Simulation summary

When cubic Rb$_3$Sb [Fm-3m] is calculated with r2SCAN+rVV10, the density is 3.76 g/cm3 and the atomization energy per atom is 1.84 eV atom⁻¹. Experimentally, Rb3Sb (cubic) has a density of 3.64 g/cm³ (X-ray density).
We ran DFT-r2SCAN on HfNF [Fdd2] and found that its net spin moment is 0.00 μ_B/atom.
When the (101) surface of ThRh2B2C [I4/mmm] is calculated with DFT-r2SCAN, the γ$_{surf}$ is 2.18 J m-2.
We ran r2SCAN+rVV10 on Ti$_9$Al$_5$N$_5$ [P3m1] and found that its density is 4.34 g/cm3, its E$_{hull}$ (compound itself excluded from the hull) is 35 meV per atom, its atomization energy per atom is 5.89 eV atom⁻¹ and its density of states at the Fermi level is 0.46 per eV per atom.
We ran DFT-PBE on LiGaGe [P6$_3$mc] and found that its net spin moment is 0.00 μ_B/atom.
When a (100)-oriented TlMgF$_3$ fluoroperovskite surface is calculated with DFT-r2SCAN, the γ$_{surf}$ is 0.44 J m-2.
We ran DFT-r2SCAN on the (11-20) surface of PtGa [P63/mmc] and found that its work function is 4.57 eV.
When a (10-11)-oriented LaS surface [P6$_3$/mmc] is calculated with DFT-r2SCAN, the γ$_{surf}$ is 0.85 J m-2.